Br6GaInTl2 in R-3 was studied in r2SCAN+rVV10 shifted to the HSE06 gap, where its refractive index at 589 nm (across c) equals 2.56 and its refractive index at 589 nm (along c) equals 2.33.
Within r²SCAN, CsLiMo3O10 in Pnma is found to have a mean Bader basin volume (Cs) of 35.2 Å³, a mean Bader basin volume (Li) of 3.3 Å³, a mean Bader basin volume (Mo) of 9.2 Å³ and a mean Bader basin volume (O) of 15.8 Å³.